Simulation summary

an O vacancy with added NH near the interface of SiO2 on the polar faces of 4H-SiC (model 3), 0.8 Å into the amorphous SiO2 from interface 1, the Si face, (0001), of 4H-SiC against SiO2 / r²SCAN (remark: one site in one model; one charge is only metastable; the passivant doesn't stay bonded at the defect; the same calculation in HSE06 missed its lab check) / transition level above valence band of 4H-SiC (0/-2): 2.97 eV